VGeSn in Fdd2, (010)-oriented surface, d_slab = 4.5 Å / r2SCAN / density of electronic states g(E) within roughly 0.2 eV on either side of the Fermi level: 0.655 states/eV per atom / near-E_F spin polarization: 39.41 % / maximum site-projected spin moment: 0.451 Bohr magnetons
VPBr in P63mc / LDA / density of electronic states g(E) within roughly 0.2 eV on either side of the Fermi level: 1.030 states/eV per atom / maximum site-projected spin moment: 0.001 Bohr magnetons
orthorhombic PtSi in Pnma, (100) surface, 11.3 Å film / PBE / density of electronic states g(E) within roughly 0.2 eV on either side of the Fermi level: 0.285 states/eV per atom
NiSi2, (111) film, about 9 Å thick, with Mo for the outermost Si / PBEsol / density of electronic states g(E) within roughly 0.2 eV on either side of the Fermi level: 0.634 states/eV per atom / near-E_F spin polarization: 79.71 % / maximum site-projected spin moment: 1.434 Bohr magnetons